- WAl (Cmmm): revTPSS volume per atom 15.1 Å³/atom
- InAlPSb (R3m), ε$_{biax}$ = -1% in the (0001) plane: r²SCAN+D3(BJ) volume per atom 26.7 Å³/atom